DFT results

When NbSrO₃ (space group Imma) is calculated with PBEsol, the density is 5.878 g/cm3, the average distance from each atom to its closest neighbor is 2.137 Å, the cell length a is 5.668 Å, the unit cell dimension b is 8.005 Å, the unit-cell parameter c is 5.692 Å and the shortest interatomic distance involving Nb is 2.015 Å.
Measurements on Mg (P63/mmc) find a C13 of 21.4 GPa (single crystal), a C33 of 61.7 GPa (hexagonal, single crystal, 293 K, ultrasonic), a C44 of 16.32 GPa (hcp, single crystal, 298 K, adiabatic), a Poisson's ratio of 0.29 (>99% pure), a longitudinal speed of sound of 5.77 km/s (drawn, annealed) and a transverse speed of sound of 3050 m/s (298 K, annealed). We ran PBE on hcp Mg (space group P63/mmc) and found that its c13 is 22.86 GPa, its c33 is 68.26 GPa, its c44 is 19.10 GPa, its Poisson's ratio (Voigt–Reuss–Hill average) is 0.284, its longitudinal sound velocity v_l (polycrystalline) is 5.907 km s⁻¹ and its speed of sound (shear waves, polycrystal) is 3.246 km s⁻¹.
When SnHgSeTe (space group P4/mmm) is calculated with vdW-DF-cx, the average volume per atom is 27 Å^3/atom.
When Pb₂SeTe (space group P3m1) is calculated with WC, the average volume per atom is 38 Å^3/atom.
When Mg2TiGeO6 (space group R3) is calculated with LDA, the E_form is -2.9 eV per atom.
When SnSiGe₂ (space group P3m1) (-3% strain applied along the [112̄0] axis) is calculated with PET-OMat-S (machine-learned potential), the elastic strain energy is 7.467 meV atom⁻¹ and the tension-positive uniaxial stress is -3.043 GPa.
We ran HSE06 on Nb2WMoO8 (space group C2/m) and found that its net spin moment is 0.1 Bohr magnetons per atom.
When AlIn₂YO₆ (space group R3) (+1.6% [0001] uniaxial strain, lateral dimensions fixed) is calculated with r2SCAN, the direction-averaged hole mass m_h (harmonic mean) is 2.275 mₑ, the elastic strain energy is 2.129 meV atom⁻¹ and the tension-positive uniaxial stress is 3.986 GPa.